crystal	symmetry	system	functional	result
MoReSn2S8	Pmm2	Bi-for-Sn substitution (site 2 of 2), 1 in 4	PBE+D3(BJ)	a-axis length 3.320 Å; b-axis length 11.74 Å; unit-cell parameter c 6.274 Å; average distance from the impurity site to the 6 nearest atoms 2.737 Å; atomic volume change ΔΩ/Ω_0 1.210 %
GaAl5As3P3	Pmm2	-	RPBE	cell volume per atom 23 Å^3/atom